At the r²SCAN level, tetragonal ordered Sr<sub>0.5</sub>Ca<sub>0.5</sub>SiN<sub>2</sub> (I-4) shows a ΔH<sub>f</sub> of -1.37 eV/atom. At the r²SCAN level, CsCl-type LuMg shows a ΔH<sub>f</sub> of -0.04 eV/atom. According to GGA-PBEsol, trigonal AsInO<sub>4</sub> (P3<sub>1</sub>21) has a ΔH<sub>f</sub> of -1.36 eV/atom. Experimentally, AsInO4 (phase not stated) has a formation enthalpy of -233.8 kcal/mol (298 K). According to r²SCAN, cubic Dy<sub>6</sub>Ni<sub>16</sub>Si<sub>7</sub> (Fm-3m) has a ΔH<sub>f</sub> of -0.50 eV/atom. According to r2SCAN+D4, rhombohedral INTh (R-3m) has a ΔH<sub>f</sub> of -1.97 eV/atom. According to r²SCAN, monoclinic BiF<sub>5</sub>Na<sub>2</sub> (Cm) has a ΔH<sub>f</sub> of -2.76 eV/atom. At the rev-vdW-DF2 level, trigonal I<sub>2</sub>IrSr<sub>2</sub> (P-3m1) shows a ΔH<sub>f</sub> of -0.68 eV/atom. According to r2SCAN+rVV10, WC (Fm-3m) has a ΔH<sub>f</sub> of 0.29 eV/atom. In the lab, WC (P-6m2) shows a formation enthalpy of -40.2 kJ/mol (298 K). According to r²SCAN, cubic ordered Mg<sub>0.5</sub>Zn<sub>0.5</sub> (Fd-3m) (nonmagnetic calculation) has a ΔH<sub>f</sub> of 0.04 eV/atom. Measurements on Mg0.5Zn0.5 (phase not stated) find a formation enthalpy of -0.0912 eV/atom. At the r²SCAN level, hexagonal CuNaSe (P6<sub>3</sub>/mmc) shows a ΔH<sub>f</sub> of -0.73 eV/atom. According to r2SCAN+rVV10, CuBeBr3 (P2221) has a ΔH<sub>f</sub> of -0.80 eV/atom. According to r2SCAN+rVV10, LiNbOCl4 (C2) has a ΔH<sub>f</sub> of -1.98 eV/atom. At the r²SCAN level, monoclinic AlBe<sub>4</sub>LiN<sub>4</sub> (C2/m) shows a ΔH<sub>f</sub> of -1.19 eV/atom. According to r²SCAN, BaAmO2 (R-3m) has a ΔH<sub>f</sub> of -2.76 eV/atom. According to r²SCAN, Ce2O3 (P-3m1) has a ΔH<sub>f</sub> of -3.63 eV/atom. As measured, it has a formation enthalpy of -1796.2 kJ/mol (298 K). At the r2SCAN+rVV10 level, orthorhombic KMg<sub>2</sub>Pt (Cmcm) shows a ΔH<sub>f</sub> of -0.33 eV/atom.